Simulation summary

formula & space group & case & functional & volume [Å^3/atom] \\
\hline
ordered ScGa0.5Al0.5O3 & P-6m2, hexagonal & at 16 GPa & PET-OMAD-S (machine-learned potential) & 9.9 \\